Relaxed structures from a DFT study of Cd on Al's site at the threading edge (a-type) dislocation in AlN (P63mc)

They can include metastable forms and reference structures, such as a clean host or a free molecule. Learned potentials proposed many of the starting structures, and made any amorphous part.

The defect in the perfect supercell (Al335CdN336, charge +1, net moment 2 μB), relaxed in r2SCAN:
672
Lattice="17.088 -18.8346 0 20.1949 18.8346 0 0 0 9.9566" pbc="T T T"
Al 1.563 -0.974 0.007
Al 3.176 1.825 0.007
N 15.535 -14.34 1.894
N 18.648 -14.333 1.894
N 21.753 -14.344 1.883
N 10.873 -11.658 1.884
N 13.976 -11.651 1.886
N 17.09 -11.65 1.883
N 23.308 -11.654 1.883
N 20.206 -11.646 1.886
N 9.32 -8.968 1.882
N 12.425 -8.964 1.883
N 15.533 -8.963 1.883
N 18.644 -8.962 1.882
N 21.754 -8.96 1.882
N 24.859 -8.965 1.881
N 7.766 -6.278 1.882
N 10.872 -6.276 1.882
N 13.979 -6.275 1.881
N 17.088 -6.274 1.881
N 20.197 -6.273 1.881
N 23.305 -6.273 1.881
N 26.41 -6.277 1.881
N 29.515 -6.281 1.881
N 6.212 -3.588 1.883
N 9.319 -3.586 1.882
N 12.426 -3.586 1.881
N 15.534 -3.585 1.881
N 18.641 -3.585 1.88
N 21.749 -3.584 1.88
N 24.856 -3.585 1.881
N 27.962 -3.588 1.881
N 31.067 -3.593 1.883
N 1.553 -0.903 1.896
N 4.659 -0.897 1.885
N 7.766 -0.896 1.883
N 10.873 -0.896 1.881
N 13.98 -0.896 1.88
N 17.087 -0.896 1.88
N 20.195 -0.895 1.88
N 23.302 -0.895 1.88
N 26.408 -0.896 1.881
N 29.513 -0.898 1.883
N 32.618 -0.902 1.884
N 35.72 -0.912 1.894
N 3.111 1.797 1.896
N 6.219 1.798 1.884
N 9.323 1.795 1.882
N 12.428 1.794 1.881
N 15.535 1.793 1.88
N 18.641 1.794 1.88
N 21.748 1.794 1.88
N 24.854 1.794 1.881
N 27.959 1.795 1.883
N 31.062 1.795 1.886
N 34.17 1.789 1.894
N 7.771 4.487 1.883
N 10.876 4.484 1.881
N 13.982 4.483 1.88
N 17.088 4.482 1.88
N 20.195 4.483 1.88
N 23.302 4.484 1.881
N 26.408 4.484 1.882
N 29.515 4.485 1.884
N 32.623 4.485 1.885
N 9.324 7.176 1.881
N 12.429 7.173 1.881
N 15.535 7.171 1.88
N 18.642 7.171 1.881
N 21.749 7.172 1.881
N 24.855 7.173 1.881
N 27.962 7.175 1.882
N 10.876 9.865 1.881
N 13.981 9.86 1.881
N 17.088 9.859 1.881
N 20.195 9.86 1.881
N 23.302 9.862 1.882
N 26.409 9.864 1.882
N 15.532 12.546 1.882
N 18.641 12.547 1.883
N 21.748 12.55 1.883
N 24.855 12.552 1.882
N 17.083 15.23 1.886
N 20.193 15.238 1.883
N 23.301 15.239 1.885
N 17.087 -17.04 2.141
Al 13.975 -15.242 2.477
Al 17.093 -15.179 2.516
Al 20.206 -15.231 2.479
Al 12.423 -12.551 2.475
Al 15.531 -12.531 2.476
Al 18.651 -12.525 2.476
Al 21.758 -12.544 2.474
Al 10.872 -9.862 2.472
Al 13.978 -9.853 2.474
Al 17.089 -9.85 2.473
Al 23.307 -9.857 2.472
Al 26.411 -9.864 2.471
Al 20.202 -9.848 2.474
Al 9.321 -7.174 2.471
Al 12.426 -7.169 2.472
Al 15.534 -7.166 2.471
Al 18.643 -7.165 2.471
Al 21.752 -7.165 2.471
Al 24.857 -7.171 2.47
Al 27.961 -7.177 2.471
Al 4.666 -4.494 2.474
Al 7.77 -4.487 2.472
Al 10.875 -4.482 2.471
Al 13.981 -4.48 2.47
Al 17.088 -4.479 2.47
Al 20.195 -4.478 2.47
Al 23.302 -4.48 2.47
Al 26.407 -4.484 2.47
Al 29.51 -4.49 2.471
Al 3.12 -1.811 2.478
Al 6.221 -1.798 2.474
Al 9.324 -1.794 2.472
Al 12.429 -1.792 2.47
Al 15.535 -1.791 2.47
Al 18.641 -1.791 2.47
Al 21.747 -1.791 2.47
Al 24.853 -1.792 2.47
Al 27.956 -1.796 2.471
Al 31.058 -1.802 2.473
Al 34.155 -1.818 2.477
Al 1.604 0.867 2.522
Al 4.68 0.894 2.478
Al 7.777 0.897 2.474
Al 10.879 0.897 2.471
Al 13.983 0.897 2.47
Al 17.089 0.898 2.47
Al 20.194 0.898 2.47
Al 23.3 0.897 2.47
Al 26.403 0.896 2.471
Al 29.505 0.894 2.474
Al 32.601 0.888 2.477
Al 35.674 0.858 2.517
Al 6.223 3.595 2.475
Al 9.326 3.59 2.472
Al 12.43 3.587 2.47
Al 15.536 3.586 2.47
Al 18.642 3.586 2.47
Al 21.748 3.586 2.47
Al 24.853 3.587 2.471
Al 27.958 3.588 2.472
Al 31.063 3.59 2.475
Al 7.774 6.284 2.472
Al 10.877 6.278 2.471
Al 13.982 6.276 2.47
Al 17.088 6.274 2.47
Al 20.195 6.274 2.47
Al 23.301 6.276 2.47
Al 26.407 6.277 2.471
Al 29.513 6.28 2.473
Al 12.427 8.966 2.47
Al 15.533 8.963 2.47
Al 18.641 8.962 2.471
Al 21.748 8.963 2.471
Al 24.855 8.965 2.471
Al 27.962 8.968 2.472
Al 17.085 11.649 2.472
Al 20.194 11.649 2.472
Al 13.977 11.651 2.471
Al 23.303 11.652 2.472
Al 26.411 11.655 2.472
Al 15.524 14.335 2.474
Al 18.637 14.334 2.474
Al 21.747 14.337 2.475
Al 20.188 17.022 2.479
N 13.98 -15.246 4.375
N 17.091 -15.234 4.412
N 20.202 -15.241 4.373
N 12.428 -12.555 4.375
N 21.752 -12.551 4.373
N 15.535 -12.546 4.374
N 18.646 -12.542 4.372
N 10.874 -9.864 4.372
N 13.981 -9.859 4.373
N 17.089 -9.858 4.373
N 20.198 -9.855 4.372
N 23.304 -9.861 4.371
N 26.409 -9.865 4.37
N 9.321 -7.175 4.371
N 12.427 -7.171 4.371
N 15.534 -7.17 4.371
N 18.642 -7.168 4.37
N 21.75 -7.168 4.37
N 24.855 -7.173 4.37
N 27.961 -7.176 4.37
N 4.662 -4.488 4.373
N 7.767 -4.485 4.371
N 10.874 -4.483 4.37
N 13.98 -4.481 4.37
N 17.088 -4.48 4.37
N 20.195 -4.48 4.37
N 23.302 -4.481 4.37
N 26.407 -4.484 4.37
N 29.512 -4.488 4.371
N 3.111 -1.8 4.374
N 6.214 -1.794 4.373
N 9.321 -1.793 4.371
N 12.427 -1.792 4.37
N 15.534 -1.792 4.369
N 18.641 -1.791 4.369
N 21.748 -1.791 4.369
N 24.854 -1.792 4.37
N 27.96 -1.795 4.371
N 31.065 -1.798 4.373
N 34.167 -1.805 4.373
N 1.562 0.891 4.417
N 4.667 0.896 4.374
N 7.77 0.897 4.372
N 10.875 0.897 4.37
N 13.981 0.897 4.37
N 17.088 0.898 4.369
N 20.195 0.898 4.369
N 23.301 0.898 4.37
N 26.407 0.897 4.371
N 29.512 0.895 4.373
N 32.616 0.892 4.374
N 35.72 0.887 4.413
N 6.217 3.59 4.373
N 9.322 3.588 4.371
N 12.428 3.587 4.37
N 15.535 3.587 4.369
N 18.642 3.587 4.369
N 21.749 3.587 4.369
N 24.856 3.588 4.37
N 27.962 3.587 4.372
N 31.069 3.587 4.375
N 7.769 6.28 4.371
N 10.874 6.277 4.37
N 13.981 6.276 4.37
N 17.088 6.276 4.369
N 20.195 6.276 4.37
N 23.303 6.277 4.37
N 26.41 6.278 4.371
N 29.516 6.278 4.372
N 12.426 8.966 4.37
N 15.533 8.965 4.37
N 18.641 8.965 4.37
N 21.749 8.966 4.37
N 24.856 8.967 4.371
N 27.963 8.968 4.371
N 13.978 11.654 4.37
N 17.086 11.654 4.371
N 20.195 11.654 4.372
N 23.303 11.656 4.372
N 26.41 11.658 4.371
N 15.528 14.341 4.372
N 18.639 14.342 4.373
N 21.749 14.345 4.374
N 20.194 17.03 4.373
Al 17.083 -17.038 4.975
Al 15.517 -14.33 4.966
Al 18.665 -14.325 4.964
Al 21.762 -14.338 4.965
Al 10.871 -11.656 4.962
Al 23.31 -11.651 4.961
Al 13.976 -11.647 4.963
Al 17.09 -11.645 4.965
Al 20.205 -11.642 4.962
Al 9.32 -8.968 4.961
Al 12.425 -8.962 4.961
Al 15.534 -8.959 4.961
Al 18.644 -8.957 4.961
Al 21.754 -8.958 4.96
Al 24.859 -8.964 4.96
Al 7.768 -6.28 4.961
Al 10.873 -6.275 4.96
Al 13.981 -6.273 4.96
Al 17.088 -6.271 4.96
Al 20.197 -6.271 4.96
Al 23.304 -6.272 4.959
Al 26.409 -6.277 4.96
Al 29.513 -6.282 4.96
Al 6.217 -3.592 4.962
Al 9.322 -3.587 4.96
Al 12.428 -3.585 4.96
Al 15.535 -3.584 4.959
Al 18.642 -3.583 4.959
Al 21.748 -3.583 4.959
Al 24.854 -3.585 4.959
Al 27.959 -3.589 4.96
Al 31.063 -3.595 4.961
Al 1.555 -0.927 4.963
Al 4.667 -0.901 4.964
Al 7.772 -0.898 4.961
Al 10.877 -0.896 4.96
Al 13.982 -0.895 4.959
Al 17.088 -0.895 4.959
Al 20.194 -0.895 4.959
Al 23.3 -0.895 4.959
Al 26.405 -0.897 4.96
Al 29.509 -0.9 4.962
Al 32.613 -0.906 4.965
Al 35.721 -0.93 4.964
Al 3.133 1.808 4.963
Al 6.226 1.798 4.962
Al 9.327 1.795 4.961
Al 12.431 1.794 4.959
Al 15.536 1.794 4.959
Al 18.642 1.794 4.959
Al 21.747 1.794 4.959
Al 24.852 1.794 4.96
Al 27.956 1.794 4.961
Al 31.057 1.793 4.963
Al 34.151 1.8 4.966
Al 7.775 4.489 4.961
Al 10.878 4.485 4.96
Al 13.983 4.483 4.959
Al 17.089 4.482 4.959
Al 20.195 4.482 4.959
Al 23.301 4.483 4.959
Al 26.406 4.484 4.96
Al 29.511 4.486 4.962
Al 32.614 4.49 4.966
Al 9.325 7.178 4.96
Al 12.429 7.173 4.959
Al 15.535 7.171 4.959
Al 18.641 7.17 4.959
Al 21.748 7.171 4.96
Al 24.855 7.173 4.96
Al 27.96 7.175 4.961
Al 10.875 9.865 4.96
Al 13.98 9.86 4.96
Al 17.087 9.858 4.96
Al 20.194 9.858 4.96
Al 23.302 9.86 4.96
Al 26.409 9.863 4.96
Al 15.53 12.545 4.961
Al 18.639 12.544 4.961
Al 21.748 12.545 4.962
Al 24.857 12.549 4.961
Al 17.08 15.229 4.962
Al 20.192 15.228 4.965
Al 23.305 15.233 4.962
N 17.083 -17.037 6.908
N 15.522 -14.335 6.859
N 18.665 -14.329 6.851
N 21.757 -14.343 6.864
N 10.873 -11.658 6.862
N 13.977 -11.651 6.861
N 17.09 -11.652 6.865
N 23.308 -11.653 6.86
N 20.205 -11.645 6.859
N 9.32 -8.968 6.86
N 12.425 -8.964 6.86
N 15.534 -8.963 6.861
N 18.644 -8.962 6.861
N 21.754 -8.96 6.859
N 24.859 -8.965 6.859
N 7.766 -6.278 6.86
N 10.872 -6.276 6.86
N 13.98 -6.275 6.86
N 17.088 -6.274 6.859
N 20.196 -6.273 6.859
N 23.305 -6.273 6.859
N 26.41 -6.277 6.859
N 29.515 -6.281 6.859
N 6.213 -3.588 6.861
N 9.319 -3.586 6.86
N 12.426 -3.586 6.859
N 15.534 -3.585 6.859
N 18.641 -3.585 6.859
N 21.749 -3.584 6.858
N 24.856 -3.585 6.859
N 27.961 -3.588 6.859
N 31.067 -3.592 6.861
N 1.552 -0.919 6.855
N 4.658 -0.896 6.865
N 7.767 -0.896 6.861
N 10.873 -0.896 6.86
N 13.98 -0.896 6.859
N 17.087 -0.896 6.858
N 20.195 -0.895 6.858
N 23.302 -0.895 6.859
N 26.408 -0.896 6.859
N 29.513 -0.898 6.861
N 32.62 -0.902 6.865
N 35.725 -0.928 6.852
N 3.124 1.806 6.856
N 6.22 1.797 6.862
N 9.323 1.795 6.86
N 12.428 1.794 6.859
N 15.535 1.793 6.858
N 18.641 1.794 6.858
N 21.748 1.794 6.858
N 24.854 1.794 6.859
N 27.959 1.794 6.86
N 31.062 1.794 6.862
N 34.159 1.798 6.859
N 7.772 4.487 6.861
N 10.876 4.484 6.859
N 13.982 4.483 6.859
N 17.088 4.482 6.858
N 20.195 4.483 6.858
N 23.302 4.484 6.859
N 26.408 4.484 6.86
N 29.515 4.485 6.862
N 32.622 4.486 6.867
N 9.324 7.177 6.859
N 12.429 7.173 6.859
N 15.535 7.171 6.859
N 18.642 7.171 6.859
N 21.749 7.172 6.859
N 24.855 7.173 6.86
N 27.962 7.175 6.86
N 10.876 9.865 6.859
N 13.981 9.86 6.859
N 17.088 9.859 6.859
N 20.195 9.86 6.86
N 23.302 9.862 6.86
N 26.409 9.864 6.86
N 15.532 12.546 6.859
N 18.64 12.546 6.861
N 21.748 12.549 6.861
N 24.855 12.552 6.861
N 17.083 15.231 6.859
N 20.193 15.235 6.865
N 23.302 15.238 6.862
Al 17.099 -15.194 7.419
Al 13.978 -9.853 7.45
Al 23.307 -9.857 7.449
Al 26.411 -9.863 7.449
Al 20.202 -9.848 7.449
Al 9.321 -7.174 7.449
Al 12.426 -7.169 7.449
Al 15.534 -7.166 7.449
Al 18.643 -7.165 7.449
Al 21.752 -7.165 7.449
Al 24.857 -7.171 7.449
Al 27.961 -7.177 7.449
Al 4.665 -4.494 7.449
Al 7.77 -4.486 7.45
Al 10.875 -4.482 7.449
Al 13.981 -4.48 7.449
Al 17.088 -4.478 7.448
Al 20.195 -4.478 7.448
Al 23.302 -4.48 7.448
Al 26.407 -4.484 7.449
Al 29.51 -4.49 7.449
Al 3.116 -1.809 7.448
Al 9.324 -1.794 7.449
Al 12.429 -1.792 7.449
Al 15.535 -1.791 7.448
Al 18.641 -1.791 7.448
Al 21.747 -1.791 7.448
Al 24.853 -1.792 7.448
Al 27.956 -1.796 7.449
Al 1.583 0.879 7.385
Al 4.677 0.897 7.448
Al 7.777 0.897 7.449
Al 10.879 0.897 7.449
Al 13.983 0.897 7.448
Al 17.089 0.898 7.448
Al 20.194 0.898 7.448
Al 23.3 0.897 7.448
Al 26.403 0.896 7.449
Al 29.505 0.894 7.45
Al 35.691 0.861 7.416
Al 9.327 3.589 7.449
Al 12.431 3.587 7.448
Al 15.536 3.586 7.448
Al 18.642 3.586 7.448
Al 21.748 3.586 7.448
Al 24.853 3.587 7.449
Al 27.958 3.588 7.45
Al 7.774 6.284 7.449
Al 10.877 6.278 7.449
Al 13.982 6.276 7.448
Al 17.088 6.274 7.448
Al 20.195 6.274 7.448
Al 23.301 6.275 7.449
Al 26.407 6.277 7.449
Al 12.427 8.966 7.449
Al 15.533 8.963 7.449
Al 18.641 8.962 7.449
Al 21.748 8.963 7.449
Al 24.856 8.965 7.449
Al 27.962 8.968 7.449
Al 17.084 11.649 7.449
Al 20.194 11.649 7.45
Al 13.977 11.651 7.449
Al 23.303 11.651 7.45
Al 26.411 11.655 7.449
Al 15.525 14.335 7.45
Al 13.975 -15.243 7.457
Al 20.208 -15.232 7.452
Al 12.424 -12.549 7.452
Al 15.531 -12.534 7.453
Al 18.654 -12.529 7.454
Al 21.758 -12.542 7.45
Al 10.872 -9.862 7.45
Al 17.09 -9.851 7.451
Al 6.22 -1.798 7.451
Al 31.059 -1.802 7.451
Al 34.16 -1.819 7.454
Al 32.603 0.889 7.453
Al 6.224 3.594 7.45
Al 31.062 3.588 7.452
Al 29.513 6.28 7.45
Al 18.635 14.334 7.45
Al 21.749 14.336 7.451
Al 20.189 17.021 7.452
N 17.112 -14.987 9.29
N 23.306 -9.859 9.349
N 26.409 -9.865 9.348
N 13.977 -9.85 9.35
N 20.205 -9.841 9.349
N 9.321 -7.174 9.349
N 12.426 -7.168 9.349
N 15.534 -7.166 9.349
N 18.643 -7.164 9.349
N 21.752 -7.163 9.348
N 24.856 -7.172 9.348
N 27.96 -7.177 9.348
N 4.666 -4.493 9.35
N 7.768 -4.485 9.35
N 10.874 -4.482 9.349
N 13.98 -4.48 9.348
N 17.088 -4.479 9.348
N 20.195 -4.478 9.348
N 23.302 -4.479 9.348
N 26.406 -4.484 9.348
N 29.509 -4.49 9.349
N 9.322 -1.793 9.349
N 12.427 -1.792 9.348
N 15.534 -1.791 9.348
N 18.641 -1.791 9.347
N 21.748 -1.791 9.347
N 24.853 -1.792 9.348
N 27.957 -1.796 9.349
N 35.519 0.745 9.29
N 1.773 0.768 9.28
N 7.775 0.896 9.349
N 10.876 0.897 9.348
N 13.982 0.897 9.348
N 17.088 0.898 9.347
N 20.195 0.898 9.347
N 23.3 0.898 9.348
N 26.404 0.897 9.348
N 29.503 0.894 9.35
N 9.323 3.588 9.349
N 12.428 3.587 9.348
N 15.535 3.587 9.348
N 18.642 3.587 9.347
N 21.749 3.587 9.348
N 24.855 3.588 9.348
N 7.771 6.281 9.349
N 10.875 6.277 9.348
N 13.981 6.276 9.348
N 17.088 6.275 9.348
N 20.195 6.276 9.348
N 23.303 6.277 9.348
N 26.409 6.278 9.349
N 12.426 8.965 9.348
N 15.533 8.964 9.348
N 18.641 8.964 9.348
N 21.749 8.965 9.349
N 24.856 8.967 9.349
N 27.963 8.968 9.349
N 13.975 11.65 9.348
N 17.085 11.65 9.349
N 20.195 11.652 9.35
N 23.303 11.655 9.35
N 26.411 11.656 9.349
N 15.52 14.329 9.349
N 13.989 -15.25 9.362
N 20.2 -15.233 9.358
N 12.427 -12.553 9.353
N 15.522 -12.513 9.353
N 18.67 -12.498 9.352
N 21.757 -12.544 9.351
N 10.874 -9.864 9.35
N 17.089 -9.847 9.35
N 3.122 -1.819 9.351
N 6.217 -1.796 9.351
N 31.056 -1.803 9.35
N 34.142 -1.847 9.352
N 4.687 0.895 9.351
N 32.583 0.887 9.353
N 6.219 3.592 9.351
N 27.961 3.588 9.35
N 31.067 3.588 9.353
N 29.515 6.279 9.35
N 18.636 14.335 9.351
N 21.748 14.341 9.352
N 20.187 17.027 9.358
Cd 17.04 -17.009 9.887
Al 18.682 -14.27 9.95
Al 21.768 -14.33 9.941
Al 10.868 -11.655 9.94
Al 13.965 -11.633 9.944
Al 17.094 -11.633 9.939
Al 20.219 -11.621 9.943
Al 23.314 -11.648 9.94
Al 9.319 -8.967 9.939
Al 12.422 -8.957 9.94
Al 15.533 -8.955 9.939
Al 18.646 -8.952 9.939
Al 21.759 -8.951 9.939
Al 24.86 -8.963 9.938
Al 7.768 -6.28 9.939
Al 10.873 -6.274 9.939
Al 13.98 -6.271 9.938
Al 17.088 -6.269 9.938
Al 20.197 -6.269 9.938
Al 23.305 -6.27 9.938
Al 26.409 -6.277 9.938
Al 29.512 -6.284 9.938
Al 6.219 -3.593 9.94
Al 9.323 -3.587 9.939
Al 12.428 -3.585 9.938
Al 15.535 -3.583 9.937
Al 18.642 -3.582 9.937
Al 21.749 -3.583 9.937
Al 24.854 -3.585 9.938
Al 27.958 -3.59 9.938
Al 31.06 -3.599 9.939
Al 4.672 -0.905 9.943
Al 7.774 -0.898 9.94
Al 10.878 -0.896 9.938
Al 13.982 -0.895 9.937
Al 17.088 -0.895 9.937
Al 20.194 -0.895 9.937
Al 23.3 -0.895 9.937
Al 26.404 -0.897 9.938
Al 29.505 -0.901 9.94
Al 32.605 -0.915 9.939
Al 6.242 1.804 9.944
Al 9.331 1.796 9.939
Al 12.432 1.794 9.938
Al 15.536 1.794 9.937
Al 18.641 1.794 9.937
Al 21.747 1.794 9.937
Al 24.851 1.794 9.938
Al 27.951 1.794 9.94
Al 31.04 1.796 9.944
Al 7.778 4.492 9.94
Al 10.879 4.486 9.938
Al 13.983 4.483 9.937
Al 17.089 4.482 9.937
Al 20.195 4.482 9.937
Al 23.3 4.483 9.938
Al 26.405 4.484 9.939
Al 29.509 4.487 9.94
Al 32.613 4.491 9.942
Al 9.327 7.178 9.938
Al 12.429 7.173 9.938
Al 15.535 7.17 9.938
Al 18.641 7.169 9.938
Al 21.748 7.17 9.938
Al 24.854 7.172 9.938
Al 27.96 7.175 9.939
Al 10.875 9.865 9.938
Al 13.979 9.857 9.938
Al 17.086 9.855 9.938
Al 20.194 9.856 9.939
Al 23.302 9.858 9.939
Al 26.409 9.862 9.939
Al 15.526 12.538 9.939
Al 18.638 12.538 9.94
Al 21.748 12.541 9.94
Al 24.858 12.545 9.94
Al 17.069 15.206 9.943
Al 20.188 15.218 9.941
Al 23.308 15.216 9.944
Al 15.51 -14.29 9.952
Al 35.683 -0.974 9.951
Al 34.113 1.789 9.953
